DFT results

| formula | space group | functional | plasma frequency [eV] | rms Fermi velocity [×10⁵ m/s] | resistivity times mean free path [×10⁻¹⁶ Ω m²] | lowest plasma frequency [eV] | highest plasma frequency [eV] | resistivity times mean free path along best axis [×10⁻¹⁶ Ω m²] |
|---|---|---|---|---|---|---|---|---|
| Na$_4$TlCe$_3$S$_8$ | R$\bar{3}$m, rhombohedral | r²SCAN | 1.11 | 0.91 | 73.1 | 0.39 | 1.33 | 51.2 |
| Mg2CuAuSb2 | Pm | r²SCAN | 1.56 | 4.82 | 104 | 1.49 | 1.67 | 91.2 |
| ZrBi3 | Cmcm | r²SCAN+rVV10 | 3.89 | 5.96 | 21.5 | 3.14 | 4.82 | 15.3 |
| TiVSb | Pmmn | r²SCAN | 1.49 | 1.92 | 46.2 | 1.27 | 1.67 | 35.8 |